{"formula": "beta-TiCl3", "sg": "P6_3/mcm", "case": "neutral Cl self-interstitial, 24-atom simulation cell, Ti-rich chemical potentials", "xc": "r2SCAN+rVV10", "remark": "doubtful: it includes the strain energy of another functional's geometry", "formation energy E_f [eV]": 2.93}
{"formula": "cubic TiSrO3", "case": "neutral Ti on the Sr site, 35-atom supercell, referenced to the pure elements", "xc": "LDA", "remark": "doubtful: the cell's symmetry or starting geometry may have kept it from a lower structure", "formation energy E_f [eV]": 5.43}
{"formula": "pyrochlore Zr2Y2O7", "case": "neutral Y-site vacancy, 44-atom supercell, referenced to the pure elements", "xc": "PBEsol", "formation energy E_f [eV]": 14.06}
{"formula": "hexagonal diamond Si", "case": "neutral monovacancy, 48-atom supercell, referenced to the pure elements", "xc": "WC", "remark": "doubtful: it includes the strain energy of another functional's geometry", "formation energy E_f [eV]": 3.43, "experimental value": "Si (Fd-3m): vacancy formation energy = 3.6 eV (EPR)"}